First-principles data

formula  space group  method  excess enthalpy over a mechanical mixture of Pc HfWO4 and Pc HfNbO4 [meV per atom]
Hf2 Nb1 O8 W1  P1  DFT (PBE)  1.187